Computed values

| Formula | System | Theory | Remark | Result |
|---|---|---|---|---|
| SiF4 adsorbed on the fluorinated α-Al2O3(0001) surface with a bridging F density of 15.3 nm⁻² | non-dissociative adsorption, θ = 0.73 nm⁻² | r²SCAN+rVV10 | - | d_min(F_ads···F_surf), nonbonded 2.91 Å; maximum adsorption-induced Si–F bond length change 0.001 Å |
| ZnO (P63mc) with Se on 2.78% of the O sites (1.2×10²¹ cm⁻³) | periodic array of neutral dopants, at the undoped r2SCAN lattice, no spin-orbit coupling | HSE06 on r²SCAN geometries | not checked against measurements; the valence band edge is ill-defined | theoretical mean energy of the Se p level in the gap (above the valence band edge) 0.20 eV; theoretical bottom of the Se p level in the gap (above the valence band edge) -0.02 eV; theoretical top of the Se p level in the gap (above the valence band edge) 0.45 eV; fractional occupation of the Se p impurity level within the gap 100 %; share on Se of the Se p level in the gap 32 % |
| decomposition of adsorbed CH2CH to adsorbed C2H2 and adsorbed H on silicon-terminated TiSi(210) (indexed with b < c < a) | - | r²SCAN+rVV10//rev-vdW-DF2 | not checked against measurements | ΔE of reaction with adsorbates at infinite separation 0.00 eV |
| Me3In on the clean (111) face of Cu2O | non-dissociative adsorption, θ = 0.81 nm⁻² | r²SCAN+rVV10 | partly dissociated, with a bond stretched by over 18%; the surface is metastable, as it has a lower form | shortest interfacial In-Cu bond, adsorbate In to substrate Cu 2.82 Å; shortest interfacial In-O bond, adsorbate In to substrate O 2.29 Å; shortest interfacial C-Cu bond, adsorbate C to substrate Cu 1.93 Å; maximum adsorption-induced In–C bond length change 0.427 Å; maximum adsorption-induced C–H bond length change 0.012 Å |